ωB97M-V//ωB97X-D3(BJ) run on NCO⁻ loss from MoF5(NCO)⁻ to form MoF5 in the gas phase (remark: not checked against measurements; far from the other functionals; a structure keeps a stray imaginary mode) finished: D(0 K) = 3.14 eV
r2SCAN ΔSCF on r2SCAN+rVV10 geometries run on pristine (001) facet of C54-type TiSi2, surface Si atom (bonded to 2 Si and 4 Ti, and to O of the adsorbate; level with the adsorbate-free surface's top heavy atom) beside intact adsorbed O2, coverage 0.64 per nm² (remark: its lab check passed, but had no case like this; the thin slab distorts; the surface is metastable, as it has a lower form; at best metastable, as a reacted form is lower) finished: BE(Si 2p3/2) relative to the Fermi edge with single-line experimental calibration = 99.79 eV, Si 2p3/2 chemical shift referenced to the substrate's own Si 2p3/2 line = 0.81 eV, Si 2p3/2 CLS in the initial-state approximation, relative to the substrate peak = 0.73 eV, final-state component of the Si 2p3/2 CLS (referenced to the substrate line) = 0.08 eV